DFT results

crystal & space group & case & theory & nearest-neighbor distance of Bi at the dislocation core, charge state 0 [angstrom] & Löwdin charge on Bi at the dislocation core in charge state 0 [e] & Hirshfeld magnetic moment of Bi at the dislocation core in charge state 0 [μB] & separation between the most favourable binding site and the centre of the dislocation core in charge state 0 [angstrom] & Voronoi excess volume, before segregation, of its most favourable core site at charge 0 [%] \\
\hline
Ge & Fd-3m & Bi on Ge's site at the perfect screw dislocation, Burgers vector 1/2⟨110⟩, line along ⟨110⟩, core structure: glide set, reconstructed with a double period, one defect per 16.1 Å of line & r2SCAN meta-GGA & 2.66 & 0.29 & 0.04 & 3.9 & 2.8 \\